Simulation summary

PBEsol run on monoclinic In3Al2NP4 in Cm finished: energy of formation = -0.32 eV/atom
PET-OMat-S (machine-learned potential) run on Cu2CdSiSe3Te in Cm finished: energy of formation = -0.32 eV/atom